| Compound | Symmetry | Theory | Remark | Magnetic moment per atom [μB/atom] |
|---|---|---|---|---|
| Nd₂FeAlO₆ | P2₁/c | HSE06 | 4f moments left out | 0.00 |
| CoMn2F6 | P21/c | r²SCAN+U | - | 0.00 |
| sodium tin trifluoride | R3c | rev-vdW-DF2 | - | 0.00 |
| Be4(BO4)(PO4) | R3 | r²SCAN0 | - | 0.00 |
| MnNi4Ga | Cmcm | r²SCAN | - | 0.86 |
| PbBiO₂F | P3m1 | rev-vdW-DF2 | - | 0.00 |
| indium oxide chloride | P2₁3 | HSEsol | - | 0.00 |
| Ag₂F₅ | P4/m | r²SCAN | - | 0.00 |
| LaAcF₆ | Pmma | r²SCAN+rVV10 | - | 0.00 |
| PbReO₄Cl | Pmn2₁ | r²SCAN | - | 0.00 |
| Y2MgGe2 | P4/mbm | PBE | - | 0.00 |
| IrPt₈B | P3̄1m | PBE | - | 0.00 |
| monoclinic BaBiO3 | C2/m | r²SCAN | - | 0.00 |
| AgMo₂O₆ | P4/mmm | r²SCAN | - | 0.00 |
| CaIrSi | P4/nmm | r²SCAN+rVV10 | - | 0.00 |
| V₄O₄(OH) | Cm | r²SCAN+U | - | 0.03 |
| BaMg₂Sb₂ | I4/mmm | HSEsol | - | 0.00 |
| Cs2Os2Mo6O27 | P-3 | r²SCAN+U | - | 0.00 |
| SrY₂PdO₅ | P4/mbm | r²SCAN+rVV10 | - | 0.00 |
| Sr₂MgMn₃Sb₄ | C2 | r²SCAN | - | 0.00 |
| CsBaF₃ | Pnma | r²SCAN | - | 0.00 |
| NiZrF6 | Fm-3m | r²SCAN+U | - | 0.00 |
| La4CNTeCl3 | R3m | r²SCAN+D4 | - | 0.00 |
| BiCrCl6 | R3 | r²SCAN+rVV10 | - | 0.00 |
| fcc copper | - | PBE | - | 0.00 |
| Cs₂TlInF₆ | C2/m | r²SCAN | - | 0.00 |
| SrGdCoO₄ | I4mm | r²SCAN+U | - | 0.00 |
| Ba₂HgSn | Fm3̄m | r²SCAN | - | 0.00 |
| PtGa₂MoO₆ | Cmmm | HSE06 | - | 0.00 |
| Fe₂Si₃ | P4/mmm | r²SCAN+rVV10 | - | 0.00 |
| SrCaNCl | Imma | r²SCAN+rVV10 | - | 0.00 |
| AlCr(BO₃)₂ | R3̄ | r²SCAN+U | the magnetic order is undecided | 0.30 |